DFT results

As measured, unstrained HgS (sphalerite, F-43m) has an electron mass of 0.045 m_e. With rev-vdW-DF2, we obtain for cinnabar (HgS) (space group P3₂21) (+1.5% shear, axes [11̄00] and [112̄0]) an electron band mass of 0.76 m₀.
With r2SCAN meta-GGA, we obtain for Rb₂HCl (space group P4/mmm) an electron band mass of 0.58 m₀.
With TASK, we obtain for naphthalene (C₁₀H₈) (at 1 GPa) an electron band mass of 3.53 m₀.
With r2SCAN meta-GGA, we obtain for Cd2Hg2ZnTe5 (space group I-4m2) an electron band mass of 0.04 m₀.
With PBEsol+D3(BJ), we obtain for C4O2Se4 (space group P21/c) (+0.75% biaxial strain in the (010) plane) an electron band mass of 3.54 m₀.
With DFT-LDA, we obtain for rosiaite-type PbSb₂O₆ an electron band mass of 0.41 m₀.
With PBEsol+D3(BJ), we obtain for Cd₃Bi₂S₂Cl₈ (space group C2/m) an electron band mass of 0.76 m₀.
Calculations on CaZn₂O₃ (space group Immm) (in the SrZn₂O₃ lattice) with r2SCAN meta-GGA yield an electron band mass of 0.29 m₀.
With DFT (PBEsol), we obtain for ordered Ba₀.₂₅Sr₀.₇₅S (space group P4/mmm) (remark: doubtful) an electron band mass of 0.42 m₀.
With r2SCAN+rVV10, we obtain for ordered Ba₀.₂₅Sr₀.₇₅O (space group Pm3̄m) an electron band mass of 0.51 m₀.
With WC, we obtain for ordered Mg₀.₅Cd₀.₅Te (space group Amm2) an electron band mass of 0.14 m₀.
With HSE06 hybrid DFT, we obtain for Na4Y2ScInTe8 (space group C2/m) (remark: doubtful: the gap is so narrow that the bands may be inverted) an electron band mass of 0.13 m₀.
Calculations on Ba₂AuN (space group R3̄m) with MS-B86bl yield an electron band mass of 0.26 m₀.
Calculations on Zn₄TeSSe₂ (space group Cm) with r2SCAN meta-GGA yield an electron band mass of 0.15 m₀.
Calculations on Ba₃GeS₄ (space group P4/mmm) (in the Ba₃SnS₄ lattice) with mBJ yield an electron band mass of 0.34 m₀.
With r2SCAN meta-GGA, we obtain for MgAgScSe₃ (space group Cm) (in the MgAgGaSe₃ lattice) an electron band mass of 1.65 m₀.
Calculations on C₁₂H₁₆CdN₂O₈ (space group C2/m) (at 3 GPa) with r2SCAN+D3(BJ) yield an electron band mass of 1.71 m₀.
With optB88-vdW, we obtain for Al₃P₂As (space group P3m1) an electron band mass of 0.33 m₀.
Calculations on C₂Cl₄N₃As (space group Cmcm) (in the C₂Cl₄N₃P lattice) with r2SCAN+D3(BJ) yield an electron band mass of 1.29 m₀.
With PBEsol+D3(BJ), we obtain for Al₂SeSCl₂ (space group Pm) (uniaxially strained by +2.4% along [010]) (remark: doubtful) an electron band mass of 0.39 m₀.
With DFT-LDA, we obtain for BaSr₃SeTe₃ (space group Amm2) ((010) biaxial strain, ε = +2%) (remark: doubtful) an electron band mass of 0.33 m₀.
With r2SCAN meta-GGA, we obtain for Mg₄SSe₂Te (space group I4̄2m) an electron band mass of 0.24 m₀.
Calculations on Cu₄Al₄Se₇S (space group Imm2) with WC yield an electron band mass of 0.14 m₀.
With LAK, we obtain for Pb₂TiSnO₆ (space group Pmm2) an electron band mass of 0.69 m₀.